CaSnSSe (Pmm2); r²SCAN; E_form -1.39 eV per atom
VTa3Nb2C6 (P3m1); AM05; E_form -0.60 eV per atom
SnPb3STeSe2 (Pmm2); optB88-vdW (remark: doubtful: it includes the strain energy of another functional's geometry); E_form -0.52 eV per atom
CdBe2STe2 (C222); LDA (remark: doubtful: it includes the strain energy of another functional's geometry); E_form -0.25 eV per atom
ScZnGaAl (Pmmm); SCAN (remark: doubtful: it includes the strain energy of another functional's geometry); E_form -0.51 eV per atom
Ru2PtGa4 (I4/mmm); r2SCAN+SOC; E_form -0.40 eV per atom
MgRhAl (P-62m); TM (remark: doubtful: it includes the strain energy of another functional's geometry); E_form -0.49 eV per atom
ScZn2SbS5O (P1); GGA-PBEsol; E_form -0.91 eV per atom
YAuOSe (P4/nmm); MS-PBEl; E_form -1.82 eV per atom
Ti3S3Se2Te (Cm); r2SCAN+D3(BJ); E_form -1.37 eV per atom
W4Ru (I4/mmm); GGA-PBEsol; E_form 0.17 eV per atom
ScAsSSe3 (P1); GGA-PBEsol; E_form -0.58 eV per atom